Calculated properties

Calculations on bis(cyclopentadienyl)dihydridomolybdenum adsorbed on a full inhibitor layer of acetic acid (bound by AcOH → C2H3O* + O* + ½ H2; 3.9 per nm²) on Mo(110) (clean surface) (1.54 nm² cell) with r2SCAN+rVV10 yield a shortest hydrogen–molybdenum distance, from the molecule to the surface of 1.92 angstrom, a minimum Mo(molecule)–O(inhibitor) distance of 2.10 angstrom, a z-position of the precursor Mo relative to the top heavy atom of the undisturbed layer of -0.6 angstrom and a net Bader charge on the adsorbed molecule of -0.06 e.